Calculations on NaLa$_2$TaO$_6$ (space group P2$_1$/c) ((001)-plane biaxial strain: -1.5%) with hybrid DFT (HSE06) yield a longest distance from O to its first shell of neighbours of 1.996 Å and a strain normal to the (001) plane of 1.805 %.